crystal	symmetry	system	experiment	method	remark	ionization potential (IP) [eV]
GeSiO4(110) slab	C2221, orthorhombic	5.0 Å thin film	-	PBEsol	-	8.5
NbVO5(010) slab	Cm, monoclinic	9.3 Å thin film	-	PBEsol	-	6.7
GeSi3(11-20) slab	R3m, rhombohedral	d_slab = 7.8 Å, hydrogen termination	-	PBE	-	4.7
Rb2SiBrI5(100) slab	I4mm, tetragonal	15.8 Å thin film	-	PBE	-	5.4
InAlN2	P3m1	(11-20) surface, 8.3 Å film	-	HSE06@PBE	-	6.1
rucklidgeite (PbBi2Te4)	-	2D form, 2L	-	PBE	-	5.1
PbGePBr	Pmn21, orthorhombic	2D form, 2L	-	LDA	-	5.5
GaB2N3(100) slab	Imm2, orthorhombic	5.4 Å thin film	-	PBEsol	-	5.9
In2GaSe3	-	2D form	-	PBEsol	-	5.9
Ga2SeS	R3m	sheet, 2 layers	-	LDA	doubtful	5.7
HfSn2S5Se	Cm, monoclinic	2D form, 2L	-	PBE+D3(BJ)	-	6.1
monoclinic ZrO2(001) slab	P21/c, monoclinic	5.3 Å thin film	-	r2SCAN	doubtful: the cells may differ in a second way, such as a distortion that only some of them made, so their differences needn't come from the stated change	7.4
2H-WSSe	P63mc	sheet, 2 layers	-	PBE	doubtful	5.7
GaAl2P3(100) slab	I-4m2, tetragonal	5.8 Å thin film	-	PBE	-	5.6
w-BN	P63mc	(11-20) surface, 12.8 Å film	-	HSEsol	-	7.6
BaSnF4	P4/nmm	sheet, 1 layer	-	r²SCAN+D3(BJ)	-	5.9
4H-SnS2	-	2D form, 4L	SnS2 (P-3m1): ionisation energy = 6.54 eV	LDA	doubtful	6.8
Pb3SSeTe(100) slab	I4mm, tetragonal	8.7 Å thin film	-	HSE06	-	5.0
GaAlNAs(11-20) slab	R3m, rhombohedral	3.6 Å thin film	-	PBEsol	-	5.7
Al3As2Sb	P3m1	(11-20) surface, 8.3 Å film	-	r²SCAN+rVV10	-	5.4
HgZnSe2	P3m1	(11-20) surface, 8.5 Å film	-	PBE+D3(BJ)	-	5.7
SnSiO4(100) slab	P-421m, tetragonal	6.7 Å thin film	-	HSE06@PBE	-	9.0
CdZnSSe(11-20) slab	P3m1, trigonal	4.1 Å thin film	-	LDA	-	6.3
alpha-SnO	-	2D form, 4L	SnO (P4/nmm): ionisation energy = 4.65 eV (film, p-type, measured in air, photoelectron spectroscopy in air)	r²SCAN+D3(BJ)	-	4.3
MgHgZnS3(11-20) slab	P3m1, trigonal	6.0 Å thin film	-	HSE06@PBE	-	6.6
TiS3	P21/m, monoclinic	2D form, 2L	-	PBE+D3(BJ)	-	5.4
Al5InAs6	Cm	(010) surface, 18.3 Å film	-	HSE06	-	5.7
KYC4(010) slab	C2/m, monoclinic	9.7 Å thin film	-	PBE	-	5.5
Sb2Te3	R-3m, rhombohedral	2D form, 2L	-	PBEsol+D3(BJ)	-	4.7
Ga2CS(11-20) slab	R3m, rhombohedral	8.8 Å thin film	-	PBE+D3(BJ)	-	5.0
AsP	R3m	(11-20) surface, 9.1 Å film	-	PBEsol	-	5.0
HfMoN2O2(110) slab	C2/m, monoclinic	11.2 Å thin film	-	WC	-	6.0